formula & symmetry & case & theory & result \\
\hline
Cd2CoC10N4O8H14Cl4 & P-1 & - & HSE & net moment 0.07 μB/atom \\
TaNb9 & P4/mmm & +1% biaxial strain in the (001) plane & GGA-PBEsol & mean in-plane stress, positive in tension 2.071 GPa \\
C6H8As2 & P21/c & at 8 GPa & r2SCAN+D3(BJ) & mean electron mass 0.53 m_e \\
V4Mn & I4/m & - & GGA-PBEsol & density of states within about 0.2 eV of the Fermi level 1.064 states/eV per atom; shear modulus (Hill average) 61.00 GPa; Young's modulus (Hill average) 167.5 GPa; elastic constant C11 307.4 GPa; elastic constant C12 188.9 GPa; elastic constant C13 156.5 GPa \\